Within r2SCAN, intermetallic Y2RhGa3 (P63/mmc) is found to have a volume of 18.7 Å^3/atom.
Within r2SCAN+rVV10, the cobalt titanium selenide Co2TiSe3 (P21/m) is found to have a volume of 19.5 Å^3/atom.